At the rev-vdW-DF2//r2SCAN+rVV10 level, the reaction Si-H* + Al(OiPr)3 → Si-Al(OiPr)2* + iPrOH (ligand exchange on a hydrogen-ended surface) on Si(100)-(2×1), with one H on each dimer atom (1.18 nm² cell) (remark: not checked against measurements; crowded by its periodic images) shows an activation energy Ea measured from the adsorbed state of 0.81 eV, a ΔETS (vs. separated reactants) of 0.04 eV and an activation barrier for the reverse reaction, starting from the adsorbed products of 0.77 eV.
At the ωB97M-V//r2SCAN+rVV10 level, the reaction O-Fe(iPr-amd)* + H2O → O-Fe(OH)* + HiPr-amd (co-reactant's ligand exchange; following O-H* + Fe(iPr-amd)2 → O-Fe(iPr-amd)* + HiPr-amd; the grafted Fe is bonded to one O and one OH of the surface; iPr-amd = N,N'-diisopropylacetamidinato) on SiO2(101) surface (α-cristobalite) bearing 4.9 OH/nm² as single silanols (A = 1.63 nm² per surface cell) (remark: r2SCAN+rVV10 missed its lab check on barriers; a higher saddle may lie on the way; a lower path may exist) shows an Ea from the adsorbed state of 0.60 eV, an energy of the transition state above the separated reactants of -0.09 eV, an Ea,rev (from adsorbed products) of 0.87 eV and an overall energy barrier including desorption (largest rise from any state to a later one) of 1.77 eV.
According to r2SCAN+rVV10, the reaction CH2* → CH* + H* (decomposition of an adsorbed fragment; the group's H moves to a surface Ge atom that is bonded to its site) bridging neighbouring atoms of two dimers in one row (Ge and Ge) on otherwise clean Ge(001)-(2×1) surface (A = 2.56 nm² per surface cell) (remark: this method missed its lab check on barriers; the surface rearranged as it relaxed) has an energy barrier of 2.76 eV.